formula & space group & functional & result \\
\hline
HfZr$_3$Sb$_2$ & #1 & optB88-vdW & electronic density of states near the Fermi level (within about 0.4 eV) 0.703 states/eV per atom \\
GeSi$_4$C$_4$Sn & #82 & vdW-DF2 & average volume per atom 14.0 Å³/atom \\
AlIn$_3$N$_4$ & #221 & HSE06 hybrid DFT & theoretical energy band gap 1.69 eV \\
LiN3 & R-3m & DFT-LDA & lowest zone-center optical phonon frequency (negative if imaginary) 118.3 cm-1 \\